Calculated properties

compound, symmetry, case, functional, theoretical smallest direct gap [eV]
monoclinic Ga2AlPAs2 (010) surface, Cm, 5.9 Å thick layer, PBEsol+D3(BJ), 0.722
monoclinic W4S3O5, Cm, "freestanding sheet, thickness 1 layer", PBE+D3(BJ), 1.812